| formula | space group | case | functional | remark | result |
|---|---|---|---|---|---|
| Zn diffusion along the coincidence interface of Cu(111) with N-terminated WC-type TaN(0001) | - | lattices matched 4:3 by surface cells, in-plane rotation 30°, TaN lattice strained to fit by -0.6% and -0.6% | DFT (r2SCAN) | this method missed its lab check; an idealized interface | ΔE_sub of Zn relative to the most stable Zn state there 0.00 eV; energy of the Zn_Cu–v_Cu pair above the most favourable Zn configuration there 0.29 eV |
| amorphous HfO2 with 6.7 F per nm² | - | surface Hf atom (bonded to 7 O, and to F of the adsorbate; 3.8 Å below the adsorbate-free surface's top heavy atom) beside intact adsorbed F2, coverage 0.84 per nm² | r2SCAN on r2SCAN+rVV10 geometries | one small patch, and a learned potential made the glass; the surface is metastable, as it has a lower form; partly dissociated, with a bond stretched by over 18%; at best metastable, as a reacted form is lower | ground-state q_Bader(Hf) 2.68 e; Bader charge on core-ionised Hf, counting the hole's positive charge 2.82 e |
| second transition state in the aqueous cleavage of the Si-Ge bond of Si(OH)3-GeH3 (a cluster model of SiGe) by F⁻ with NH4⁺ | - | 3 further explicit waters, etchant at 1 mol/L, its parts already together, associative path; at this point: Si-Ge breaks | ωB97M-V/SMD//B3LYP-D4 | - | Wiberg bond order (WBO) of the silicon–germanium bond to the leaving group 0.37; intrinsic atomic orbital partial charge on the central silicon atom 1.84 e; IAO atomic charge on the departing Ge atom -0.28 e |
| otherwise clean InN(11-20) surface | - | reaction H2O(g) + H* → OH* + H2(g) (exchange with a surface group; the molecule's H atom bonds to the surface group's H atom, and the rest of the molecule stays on the surface) at a surface In atom, 1.40 nm² simulation cell | ωB97M-V//r2SCAN+rVV10 | not checked against measurements; a higher saddle may lie on the way; the barrier may be largely the molecule's release from another site; the saddle covers only part of the step | energy barrier measured from the adsorbed state 1.59 eV; TS energy vs. separated reactants 0.07 eV; reverse barrier from the adsorbed products 0.00 eV; Ea,overall incl. desorption (largest energy increase from any state to a later one) 1.75 eV |
| alpha-quartz silicon dioxide | P3221, #154 | defect pair of Si-site Ga and Si-site Mg, energetically preferred configuration in each charge state | DFT (r2SCAN) | depends on the cell's size; not checked against measurements | algebraically smallest eigenvalue of Pij, the elastic dipole tensor, in the -1 charge state with EF at the valence-band edge (positive if the crystal expands) -10.2 eV; elastic dipole P_mid (intermediate eigenvalue, positive for outward expansion of the crystal), charge -1, EF = VBM 11.7 eV; maximum eigenvalue of the elastic dipole tensor Pij for q = -1 and EF = E_VBM (positive = expansive) 15.7 eV |
| bilayer of GaSe-type GaInSe2 (Se-Ga-In-Se from the bottom) sliding from AbbA BccB to AbbA CaaC stacking | - | bottom-up stacking notation, uppercase anions | rev-vdW-DF2 | not checked against measurements | cell parameter a (kept at the isolated-layer value) 3.904 Å; change in the electrostatic potential step (top vacuum minus bottom vacuum) 35.3 mV; switchable 2D polarization (half the absolute change in out-of-plane dipole moment per unit area) 0.156 pC/m |
| Si3Ge in the P-4m2 structure with 1.04% substitution of Si by Sb (3.8×10²⁰ cm⁻³) | - | chemically ordered alloy, neutral supercell dopants, site coordinated by 2 Si + 2 Ge, host r2SCAN lattice constants, mm2 site symmetry, SOC neglected | HSE06 on r2SCAN geometries | not checked against measurements; another form is close in energy, and other methods may prefer it | impurity scattering potential for electrons (rms matrix element times cell volume) at q = 0.57 Å⁻¹ and 0.21 eV from the conduction band edge 3 eV Å³ |
| GeH4 + SiF2 → GeH3SiHF2 (insertion, gas phase) | - | - | ωB97X-D3(BJ) | - | r(Ge–H) of the reacting bond in the first reactant 1.53 Å; BO_Mayer(Ge–H) of the reacting bond in reactant 1 0.96; Hirshfeld charge of Ge in the first reactant 0.24 e |
| atomic chlorine (one atom) on free-standing pristine ML 1H-MoS2 | - | - | HSE06-D3(BJ) on r2SCAN+rVV10 geometries | r2SCAN+rVV10 missed the one such barrier measured; bonds of the sheet break open; new bonds form within the sheet; the atom probably desorbs more easily than it passes; partly strain, at r2SCAN+rVV10's lattice constant | penetration barrier through the sheet from the landing site 7.58 eV |
| beta-Ga2O3 | C2/m | Li on Ga's site next to N on O's site, charge +2, spin 1/2, on the Ga site with 4 O at a mean 1.84 Å and the O site with 3 Ga at a mean 1.87 Å, about C1 symmetry, nucleus: O with 1 N at 1.33 Å and 2 Ga at 2.17 to 2.22 Å, 1.33 Å from the atom with the most spin | hybrid DFT (HSE06) | - | ¹⁷O hyperfine coupling (Axx + Ayy + Azz)/3 -28.4 MHz; A_dip(¹⁷O) (A∥ = A_iso + 2A_dip) -32.0 MHz; ¹⁷O nuclear quadrupole coupling e²Qq/h -13.0 MHz; η 0.22; atomic spin population (Voronoi partitioning) 0.173 electrons; s-projected spin magnetization within the atom's PAW sphere 0.004 electrons |
| single Co adatom on the Cu(100) surface alloy with 25 at.% Pd in the outermost layer | - | - | transition-state theory on r2SCAN+rVV10 | not checked against measurements; the added element's arrangement is assumed; the prefactor is assumed, and may be tenfold off | per-path rate constant for adatom exchange with a surface atom at 25 °C 0.0013 s⁻¹; per-path rate constant for adatom exchange with a surface atom at 100 °C 1.6 s⁻¹; per-path rate constant for adatom exchange with a surface atom at 250 °C 5800 s⁻¹; per-path rate constant for adatom exchange with a surface atom at 400 °C 530000 s⁻¹ |
| initially clean Al(111) with 1.2 F atoms added per nm² | - | recoil ejection of F from the surface, outermost F coordinated to 1 Al of the surface, kicked straight out along the normal, lateral cell area 0.83 nm², 0 K | DFT (r2SCAN) | this method missed its lab check on differences between elements' cohesive energies | frozen-geometry removal energy E_rem of neutral F 5.26 eV |
| Si(100)-(2×1), with one H on each dimer atom | - | reaction Si-H* + Al(acac)3 → Si-Al(acac)2* + Hacac (ligand exchange on a hydrogen-ended surface), 1.18 nm² cell | r2SCAN+rVV10 | - | final length of the Al-Si bond formed in the reaction 2.49 Å |
| interstitial Re in amorphous TiB2 | - | inserted into the largest voids, then relaxed, average over sites | DFT (r2SCAN) | a learned potential made the glass | Bader charge of Re at the saddle point of the lowest-barrier hop -0.07 e; QTAIM atomic volume of Re at the saddle point of the hop with the smallest migration barrier 16.5 Å3; m_Re at the transition state (TS) of the lowest-barrier hop 0 Bohr magnetons; distance from Re to its nearest atom at the easiest hop's saddle 2.08 Å |
| oxidative addition Co(CO)3(g) + HBr(g) → CoHBr(CO)3(g) | - | - | r2SCAN-D4//ωB97X-D3(BJ) | the same calculation in ωB97M-V missed its lab check on transition metals' reaction enthalpies; the path may end in a higher isomer of the product | ΔrH(298 K) -83.9 kJ mol⁻¹ |
| AlH(CH3) adsorbed on the Cp-precovered, Al/Ni-terminated NiAl(110) surface (3.7 Cp/nm²) | - | periodic surface cell of 1.64 square nanometres | RPBE//rev-vdW-DF2 | the same calculation in rev-vdW-DF2 missed its lab check on clean surfaces | formation energy using bulk aluminum and the gas-phase CH4 molecule as references 0.73 eV |
| amorphous Ga-Zn-O with Ga:Zn = 5:1 | - | O atom (bonded to 2 Ga and 1 Zn; 1.88 Å from the defect) at interstitial H (charge +1; as a hydroxyl; nearest metals Ga at 2.3 Å, Ga at 2.4 Å, Ga at 2.6 Å, Zn at 2.6 Å and Ga at 3.1 Å) | HSE06 on r2SCAN geometries | such values missed their lab check; a learned potential made the glass | ¹⁷O quadrupole coupling constant (C_Q) 5.09 MHz |
| a Ge dangling bond (backed by two Ge and one O) with added Cl near the interface of GeO2 on Ge(001) | - | 0.8 Å into the Ge from interface 1 | HISS | one site in one model; shallow levels aren't counted; a lower structure may be missing | single stable charge state over the full range of EF in the Ge gap 0.00 e |
| transition state for O diffusion into Ru(10-11) | - | between the most stable adsorbed and absorbed (≤ 2.15 Å deep) states of O, at 1.5 atoms/nm² | rev-vdW-DF2 | - | height of O relative to the top atomic plane of the clean surface -0.48 Å; O–Ru nearest-neighbour distance 1.90 Å; atoms-in-molecules (AIM) charge of oxygen -0.92 e |
| trivalent Si center back-bonded to two Si atoms and one O atom near the Si(001)/HfSiO4 interface | - | 0.7 Å into the Si from interface 1, the upper (001) face of Si against HfSiO4, total charge 0, reaction: Si• + H2 → Si-H + H | hybrid DFT (HSE06) | one path at one site in one model; this method missed its lab check | reaction energy ΔEr with non-interacting reactants and non-interacting products 0.99 eV |
| trigonal ditantalum carbide | P-3m1, #164 | O in an interstitial position, in 1 bar H2O + 1 bar H2, provided no compound precipitates | PBEsol on rescaled r2SCAN geometries | not checked against measurements | base-10 logarithm of the solid solubility of oxygen at 100 °C in atoms per matrix atom -2.9; base-10 logarithm of the solid solubility of oxygen at 400 °C in atoms per matrix atom -2.8; base-10 logarithm of the solid solubility of oxygen at 800 °C in atoms per matrix atom -2.5 |
| zinc-blende Si0.5Ge0.5 | - | Si-site Fe, chemically ordered alloy, most stable configuration at every charge state | DFT (r2SCAN) | the spin is unsure; not checked against measurements | relaxation volume in charge state 0 1.9 Å3; strain derivative of the formation energy in charge state 0 under tensile biaxial strain in the (001) plane -13 meV/%; strain derivative of the defect formation energy for uniaxial stress along [110] (tensile strain positive), charge state 0, minimum over defect orientations -6 meV/%; highest slope of formation energy vs. tensile strain among defect orientations, uniaxial stress along [110], charge 0 -6 meV/% |
| cubic scandium(III) oxide | Ia-3, #206 | H in an interstitial position, net magnetization 1 μB (q = 0), 0 μB (q = -1) | HISS | one charge is never the lowest (negative U); from an extrapolated curve; such barriers missed their lab check, and real ones can be far lower | classical hole-capture energy barrier from the crossing of the configuration-coordinate curves, initial charge -1 0.25 eV |
| Si2N2O | Cmc21 | Ni on Si's site, charge -2, spin 1, about C1 symmetry, nucleus: Si with 1 O at 1.65 Å and 3 N at 1.65 to 1.76 Å, 2.99 Å from the atom with the most spin | hybrid DFT (HSE06) | the isotropic part lacks core polarization | isotropic hyperfine constant a(²⁹Si) 2.70 MHz; anisotropic ²⁹Si hyperfine constant b (A∥ = a + 2b) -0.43 MHz |